hexagonal PrTbH2I4 (space group P-6m2, No. 187)
functional: r²SCAN+rVV10 shifted to the HSE06 gap
remark: 4f levels left out
optical absorption edge at 1 μm⁻¹ (direct transitions only): 3.75 eV
computed absorption onset energy minus bandgap: 0.22 eV
optical absorption edge at 10 μm⁻¹ (direct transitions only): 4.11 eV
589 nm absorption coefficient due to k-conserving transitions: 0.00 per μm
maximum theoretical PV efficiency for a 0.5-micrometer-thick absorber (direct absorption only): 0.3 %

monoclinic Ag3In2(AsO4)3 (space group C2/c, No. 15)
functional: r²SCAN
single-crystal elastic constant C44: 32.8 GPa
single-crystal elastic constant C55: 37.9 GPa
single-crystal elastic constant C66: 22.7 GPa
single-crystal elastic constant C15: 17.8 GPa
single-crystal elastic constant C25: 7.1 GPa
single-crystal elastic constant C35: -0.5 GPa

Sc4RhPd2 (space group Cmmm)
functional: r²SCAN
density of states at the Fermi energy: 0.61 per eV per atom

Ra3Mn2O8 (space group R-3m)
functional: r²SCAN+U
average net Bader charge per Ra atom: 1.68 e
average net Bader charge per Mn atom: 1.95 e
average net Bader charge per O atom: -1.11 e

monoclinic C9H13NO2S (space group P21, No. 4)
functional: HSE
computed smallest direct band-gap energy Eg,dir: 5.03 eV
computed energy gap including spin-orbit interaction: 5.03 eV

monoclinic FeAu3O6 (space group C2/m, No. 12)
functional: r²SCAN+U
average Bader volume per Fe atom: 7.7 Å3
average Bader volume per Au atom: 17.7 Å3
average Bader volume per O atom: 11.5 Å3

monoclinic Rb3MoF6 (space group P21/c, No. 14)
functional: r²SCAN+U
separation of the two highest valence bands in the VBM spin channel: 0.00 eV

rhombohedral Co2O3 (dicobalt trioxide) (space group R-3c, No. 167)
functional: r²SCAN+U
ΔE(VB1–VB2): 0.00 eV

tetragonal LiSrAgGeS4 (space group I-4, No. 82)
functional: r²SCAN
atomic volume: 22 A^3/atom

rhombohedral Pu2AsS (space group R-3m, No. 166)
functional: r²SCAN
minimum plutonium–sulfur bond distance d_min: 2.88 angstrom
minimum plutonium–arsenic bond distance d_min: 2.91 angstrom

monoclinic Ca2In3Sn4 (space group C2/m, No. 12)
functional: r²SCAN
minimum indium–tin bond distance d_min: 3.13 angstrom
nearest-neighbour Sn–Sn distance: 3.15 angstrom
minimum calcium–indium bond distance d_min: 3.30 angstrom

monoclinic CuMnS4 (space group P21/c, No. 14)
functional: r²SCAN
logarithmic volume derivative of the magnetic moment: 0.47
B: 74.6 GPa